Task: estimate the HSE06 result for Au2 S1 in Pn-3m.
Answer: calculated E_g 2.9 eV

Q: What does HSE06 give for Bi4 O9 Pb3 in R3?
A: The calculated E_g is 3.1 eV.

Q: What does HSE06 give for LiWSbO6 in Pbcn?
A: The calculated E_g is 3.2 eV.

Q: What does r²SCAN0 give for CsYO2 in P63/mmc?
A: The calculated E_g is 5.3 eV.